A neutral Sb vacancy (site 2 of 3) in BaSrPt2Sb6 in C2 (30-atom cell, from the pure elements) was studied in PBEsol (remark: doubtful: it includes the strain energy of another functional's geometry), where its ΔE_f equals 0.89 eV. A neutral Te-on-Pt antisite in PtTe in R-3m (28-atom cell, Pt-rich) was studied in PET-OMat-S (machine-learned potential), where its ΔE_f equals 1.81 eV. A neutral O vacancy (site 2 of 2) in SrCaAu4O8 in I-4 (28-atom cell, from the pure elements) was studied in TPSS (remark: doubtful: it includes the strain energy of another functional's geometry), where its ΔE_f equals 1.81 eV. Within PBE, a neutral B-on-Cu antisite in chalcopyrite CuBS2 (32-atom cell, from the pure elements) (remark: doubtful: it includes the strain energy of another functional's geometry) is found to have a ΔE_f of 3.86 eV. A neutral Ti vacancy in TiSSe in P3m1 (27-atom cell, from the pure elements) was studied in PBE+D3(BJ), where its ΔE_f equals 6.04 eV. Within PBEsol, a neutral As interstitial in lautite (CuAsS) in Pnma (24-atom cell, from the pure elements) is found to have a ΔE_f of 2.23 eV. A neutral B vacancy (site 3 of 5) in GaB5As6 in Cm (36-atom cell, from the pure elements) was studied in PBE, where its ΔE_f equals 0.88 eV. A neutral Te vacancy defect (VTe) (next to 3 P) in a sheet of AsPTe3 (30-atom cell, from the pure elements) was studied in MACE-MPA-0 (machine-learned potential), where its ΔE_f equals 0.45 eV. A neutral In vacancy defect (VIn) (10-fold site) in InTe in I4/mcm, #140 (32-atom cell, In-rich) was studied in PBE (remark: doubtful: it includes the strain energy of another functional's geometry), where its ΔE_f equals 0.07 eV. A neutral K vacancy defect (VK) (4-fold site) in K3TaO8 in I-42m, #121 (24-atom cell, from the pure elements) was studied in PBEsol, where its ΔE_f equals 4.00 eV. Within SevenNet-0 (machine-learned potential), a neutral B-on-C antisite (BC) (site 1 of 3) in LiBC5 in Amm2, #38 (28-atom cell, from the pure elements) is found to have a ΔE_f of 0.01 eV. A neutral O vacancy defect (VO) (next to 2 Ir and 1 Rh) in RhIrO4 in Cmmm, #65 (24-atom cell, from the pure elements) was studied in PBE, where its ΔE_f equals 3.00 eV.